Simulation summary

## Cs2HfI4Br2 (C2/m)
r2SCAN+rVV10 results
field gradient Vzz (Cs): -1.26 ×10²¹ V/m²
field gradient's asymmetry (Cs): 0.56
quadrupole coupling size (Cs): 0.104 MHz
highest NQR line (Cs): 0.022 MHz
field gradient Vzz (Hf): -13.2 ×10²¹ V/m²
field gradient's asymmetry (Hf): 0.09

## ordered Cs0.6Rb0.4Br (C2/m)
r2SCAN+rVV10 results
field gradient Vzz (Rb): 0.81 ×10²¹ V/m²
field gradient's asymmetry (Rb): 0.10
quadrupole coupling size (Rb): 2.62 MHz
highest NQR line (Rb): 1.31 MHz

## Li3VSe2S2 (Cmm2)
r2SCAN+rVV10 results
field gradient Vzz (S): 1.10 ×10²¹ V/m²
field gradient's asymmetry (S): 0.10
quadrupole coupling size (S): 1.85 MHz
highest NQR line (S): 0.927 MHz

## NH4NiWSe4 (P1)
r2SCAN+rVV10 results
field gradient Vzz (N): -0.40 ×10²¹ V/m²
field gradient's asymmetry (N): 0.68
quadrupole coupling size (N): 0.197 MHz
highest NQR line (N): 0.181 MHz
field gradient Vzz (Ni): -14.2 ×10²¹ V/m²
field gradient's asymmetry (Ni): 0.23

## cobalt silicide Co3Si (P63/mmc)
r²SCAN results
field gradient Vzz (Co): 5.58 ×10²¹ V/m²
field gradient's asymmetry (Co): 0.77
quadrupole coupling size (Co): 56.7 MHz
highest NQR line (Co): 11.4 MHz
field gradient Vzz (Si): -0.67 ×10²¹ V/m²
field gradient's asymmetry (Si): 0.00

## potassium lutetium chromium oxide KLuCr2O8 (P-3m1)
r²SCAN results
field gradient Vzz (K): -1.83 ×10²¹ V/m²
field gradient's asymmetry (K): 0.00
quadrupole coupling size (K): 2.66 MHz
highest NQR line (K): 1.33 MHz
field gradient Vzz (Lu): -10.4 ×10²¹ V/m²
field gradient's asymmetry (Lu): 0.00

## Cs3CuBr5 (I422)
r2SCAN+U+rVV10 results
field gradient Vzz (Cu): -17.5 ×10²¹ V/m²
field gradient's asymmetry (Cu): 0.02
quadrupole coupling size (Cu): 93.1 MHz
highest NQR line (Cu): 46.6 MHz

## ZnGa12Al6 (R-3)
r²SCAN results
field gradient Vzz (Zn): 6.11 ×10²¹ V/m²
field gradient's asymmetry (Zn): 0.00
quadrupole coupling size (Zn): 18.0 MHz
highest NQR line (Zn): 5.40 MHz
field gradient Vzz (Al): 1.37 ×10²¹ V/m²
field gradient's asymmetry (Al): 0.53

## nickel vanadium sulfide Ni3V2S8 (Pbam)
r²SCAN results
field gradient Vzz (V): -4.10 ×10²¹ V/m²
field gradient's asymmetry (V): 0.53
quadrupole coupling size (V): 5.16 MHz
highest NQR line (V): 1.07 MHz

## scandium ruthenium indium silicide Sc3RuIn3Si2 (P-62m)
r²SCAN results
field gradient Vzz (Sc): -1.92 ×10²¹ V/m²
field gradient's asymmetry (Sc): 0.58
quadrupole coupling size (Sc): 10.2 MHz
highest NQR line (Sc): 2.11 MHz
field gradient Vzz (Ru): 4.56 ×10²¹ V/m²
field gradient's asymmetry (Ru): 0.00

## intermetallic V3Fe4Al (Pmmm)
r²SCAN results
field gradient Vzz (Al): 1.40 ×10²¹ V/m²
field gradient's asymmetry (Al): 0.46
quadrupole coupling size (Al): 4.95 MHz
highest NQR line (Al): 1.43 MHz

## InBrCl2 (P-1)
r2SCAN+rVV10 results
field gradient Vzz (In): 0.74 ×10²¹ V/m²
field gradient's asymmetry (In): 0.23
quadrupole coupling size (In): 13.7 MHz
highest NQR line (In): 2.28 MHz
field gradient Vzz (Br): -29.3 ×10²¹ V/m²
field gradient's asymmetry (Br): 0.32

## cesium zirconium arsenide Cs2ZrAs2 (Ibam)
r2SCAN+rVV10 results
field gradient Vzz (Cs): -5.54 ×10²¹ V/m²
field gradient's asymmetry (Cs): 0.79
quadrupole coupling size (Cs): 0.460 MHz
highest NQR line (Cs): 0.092 MHz
field gradient Vzz (Zr): -10.2 ×10²¹ V/m²
field gradient's asymmetry (Zr): 0.07

## Mg3CuAu6 (P21/m)
r²SCAN results
field gradient Vzz (Cu): 1.53 ×10²¹ V/m²
field gradient's asymmetry (Cu): 0.57
quadrupole coupling size (Cu): 8.15 MHz
highest NQR line (Cu): 4.29 MHz

## strontium platinum gold antimonide Sr2Pt4AuSb3 (P-4m2)
r²SCAN results
field gradient Vzz (Sr): 0.43 ×10²¹ V/m²
field gradient's asymmetry (Sr): 0.76
quadrupole coupling size (Sr): 3.21 MHz
highest NQR line (Sr): 0.509 MHz

## barium copper silicide Ba2CuSi (Amm2)
r²SCAN results
field gradient Vzz (Cu): -6.84 ×10²¹ V/m²
field gradient's asymmetry (Cu): 0.16
quadrupole coupling size (Cu): 36.4 MHz
highest NQR line (Cu): 18.3 MHz
field gradient Vzz (Si): -2.47 ×10²¹ V/m²
field gradient's asymmetry (Si): 0.62

## MgSc2SnO6 (R3)
r²SCAN results
field gradient Vzz (Mg): 0.54 ×10²¹ V/m²
field gradient's asymmetry (Mg): 0.00
quadrupole coupling size (Mg): 2.62 MHz
highest NQR line (Mg): 0.785 MHz
field gradient Vzz (Sn): 2.28 ×10²¹ V/m²
field gradient's asymmetry (Sn): 0.00

## lanthanum gold silicide LaAuSi (P63/mmc)
r²SCAN results
field gradient Vzz (La): -2.44 ×10²¹ V/m²
field gradient's asymmetry (La): 0.00
quadrupole coupling size (La): 12.2 MHz
highest NQR line (La): 2.61 MHz
field gradient Vzz (Si): -2.05 ×10²¹ V/m²
field gradient's asymmetry (Si): 0.00

## scandium titanium nitride ScTi2N2 (Immm)
r²SCAN results
field gradient Vzz (Sc): 3.56 ×10²¹ V/m²
field gradient's asymmetry (Sc): 0.07
quadrupole coupling size (Sc): 19.0 MHz
highest NQR line (Sc): 4.06 MHz
field gradient Vzz (Ti): -4.27 ×10²¹ V/m²
field gradient's asymmetry (Ti): 0.56

## magnesium cobalt chromium oxide Mg30CoCrO32 (P4/mmm)
r2SCAN+U results
field gradient Vzz (Co): 4.02 ×10²¹ V/m²
field gradient's asymmetry (Co): 0.00
quadrupole coupling size (Co): 40.8 MHz
highest NQR line (Co): 8.75 MHz
field gradient Vzz (Cr): -4.58 ×10²¹ V/m²
field gradient's asymmetry (Cr): 0.00

## potassium indium zirconium fluoride KInZrF6 (P-31c)
r²SCAN results
field gradient Vzz (K): 1.56 ×10²¹ V/m²
field gradient's asymmetry (K): 0.00
quadrupole coupling size (K): 2.28 MHz
highest NQR line (K): 1.14 MHz
field gradient Vzz (In): 2.72 ×10²¹ V/m²
field gradient's asymmetry (In): 0.00

## Rb5AgAs2 (P63/mmc)
r2SCAN+rVV10 results
field gradient Vzz (Ag): -22.5 ×10²¹ V/m²
field gradient's asymmetry (Ag): 0.00
field gradient Vzz (As): 5.83 ×10²¹ V/m²
field gradient's asymmetry (As): 0.00
quadrupole coupling size (As): 43.8 MHz
highest NQR line (As): 21.9 MHz

## intermetallic V2Mo2Al3 (R-3m)
r²SCAN results
field gradient Vzz (V): -1.00 ×10²¹ V/m²
field gradient's asymmetry (V): 0.00
quadrupole coupling size (V): 1.26 MHz
highest NQR line (V): 0.270 MHz
field gradient Vzz (Mo): -0.86 ×10²¹ V/m²
field gradient's asymmetry (Mo): 0.00

## niobium(IV) oxide (I41/a)
r²SCAN results
field gradient Vzz (Nb): -3.25 ×10²¹ V/m²
field gradient's asymmetry (Nb): 0.82
quadrupole coupling size (Nb): 25.1 MHz
highest NQR line (Nb): 3.95 MHz